Simulation summary

Q: What does r²SCAN give for the point defect Mg_{Sn} in In4Sn in C2/m (1 out of 6)?
A: The substitution energy E_sub is -0.11 eV.

Q: What does r2SCAN+D3(BJ) give for a two-dimensional crystal of HgI2 in I4_1/amd (layer number N = 1)?
A: The electron affinity (EA) is 4.35 eV.

Q: What does PBEsol give for TaMoFe4 in P-3m1 (remark: doubtful)?
A: The formation energy from the elements is -0.17 eV/atom.

Q: What does HSE06 give for the point defect C_{N} in GaAlNP in Pmc2_1 (1 out of 8)?
A: The calculated max. energy gap near EF is 0.772 eV and the calculated ε(lowest unoccupied) − ε(highest occupied) is 0.000 eV.